DFT results

- single N adatom on the Al(111) surface: r²SCAN+rVV10 shortest distance to an Al atom at the transition state of the lowest-barrier hop 1.82 Å, adatom z coordinate at the saddle point of the easiest hop, with the clean surface's topmost atom at z = 0 0.57 Å, magnitude of the adatom's Hirshfeld spin moment at the transition state of the lowest-barrier hop 0.00 μ_B
- isolated Cu atom adsorbed on Ru(0001) covered by two pseudomorphic Al overlayers: r²SCAN+rVV10 (remark: the added element's arrangement is assumed) shortest distance to an Al atom at the transition state of the lowest-barrier hop 2.34 Å, adatom z coordinate at the saddle point of the easiest hop, with the clean surface's topmost atom at z = 0 1.67 Å, magnitude of the adatom's Hirshfeld spin moment at the transition state of the lowest-barrier hop 0.00 μ_B